[HSE06 with spin-orbit coupling] BiAsSe (space group Pnma, orthorhombic): ΔEg (smallest vertical gap minus band gap, HSE06 with SOC) = 0.29 eV, HSE06 band gap reduction due to spin-orbit coupling = -0.06 eV
[derived from HSE06, and from the study of self-trapping (r²SCAN, with the carrier's self-interaction removed)] CaAl2H8 (space group P21/c, monoclinic): computed energy gap minus the level depth of the self-trapped hole polaron = 1.35 eV
[r2SCAN] SrLaTa2O3N3 (space group Pc): E_form = -2.46 eV atom⁻¹
[r2SCAN] Er5Rh2O12 (space group C2/m, monoclinic) (remark: 4f moments left out; the magnetic order is undecided): maximum atomic magnetic moment μ_max = 0.70 Bohr magnetons, μ_0M_s = 0.15 T, absolute value of the spin polarization at EF = 100 %, energetic preference for ferromagnetism over the lowest-lying alternative ordering = 0.0 meV per magnetic atom
[r²SCAN+rVV10] Tl2HgCl8 (space group C2/m): elastic shear modulus = 6 GPa, elastic modulus = 16 GPa
[r2SCAN] Lu3Fe4Ge4 (space group Immm, orthorhombic): total magnetic moment per atom = 0.00 Bohr magnetons per atom
[r2SCAN] Sc4Rh3Cu (space group P4/mmm, tetragonal): elongation of the crystal's equilibrium form = 1, flatness of the equilibrium crystal shape = 1.07, Wulff-shape surface energy Σγ_hkl A_hkl/ΣA_hkl = 1.67 J m-2, E_f of a 5 nm nanoparticle = -0.647 eV atom⁻¹, equilibrium crystal shape (ECS) sphericity Ψ = 0.94
[the study of adsorption in HSE06 (starting from r²SCAN's structures)] CuAlTe2 (copper aluminium ditelluride) (space group I-42d, tetragonal), (100) surface, slab: large: ΔE_ads(CO) at the HSE06 level = -0.51 eV